First-principles data

CuCoGaO4 (copper cobalt gallium oxide) in Imma, substitutional Ge on the Co site, 1 in 4 / HSE06 (remark: not the ground state) / net spin moment of the cell: 15 μB / largest spin moment on one atom: 3.017 μB
In2GaAl4P7 in Imm2, Pb substituting for In, 1 in 4 / r2SCAN (remark: doubtful) / net spin moment of the cell: 0.333 μB / largest spin moment on one atom: 0.049 μB
MoO3-II in P21/m, Pd substituting for Mo, 1 in 8 / r2SCAN / net spin moment of the cell: 2 μB / largest spin moment on one atom: 0.823 μB
Cu2ZnSnO4 (copper zinc tin oxide) in C2/m, neutral Sn vacancy, 32-atom cell / r2SCAN+D3(BJ) / net spin moment of the cell: 4 μB / largest spin moment on one atom: 0.372 μB
intermetallic Mg2FeCo3 in R-3m, substitutional Zn on the Co site, 1 in 12 / r2SCAN (remark: doubtful) / net spin moment of the cell: 26.23 μB
BaAgTeF in P4/nmm, Cd substituting for Ag, 25% Cd / LDA (remark: doubtful) / net spin moment of the cell: 0.435 μB / largest spin moment on one atom: 0.062 μB
intermetallic Fe7Pt3Ni2 in P2/m, substitutional W on the Fe site (site 4 of 5), 1 in 14 / HSE06 (remark: doubtful: the cells may be in different spin or electronic states, so their differences needn't come from the stated change) / net spin moment of the cell: 44.42 μB
HfS3 in P21/m, Ir substituting for Hf, 25% Ir / mBEEF / net spin moment of the cell: 1 μB / largest spin moment on one atom: 0.416 μB
cadmium polonide (CdPo) in F-43m, neutral antisite Cd on the Po sublattice, 32-atom cell / SCAN0 (remark: doubtful) / net spin moment of the cell: 0.000 μB
ordered W0.5Mo0.5SSe in Pmn21, substitutional Sc on the W site, 1 in 4 / optB88-vdW (remark: doubtful: the moment doesn't fit the electron count, so bands are partly filled on this k-mesh) / net spin moment of the cell: 0.875 μB / largest spin moment on one atom: 0.174 μB
chalcopyrite-type zinc silicon diphosphide, substitutional Ir on the Si site, 1 in 10 / optB88-vdW / net spin moment of the cell: 0.995 μB / largest spin moment on one atom: 0.314 μB
MgCu2SiS4 in Pmn21, Cr substituting for Si, 1 in 4 / LDA / net spin moment of the cell: 2 μB / largest spin moment on one atom: 1.998 μB